vdW-DF2 predicts that a neutral F vacancy (next to 1 Hg and 2 Li) in Li2HgHF6 (C2/m) (30-atom cell, from the pure elements) (remark: doubtful: it includes the strain energy of another functional's geometry) has a defect formation enthalpy ΔH_f of 0.99 eV.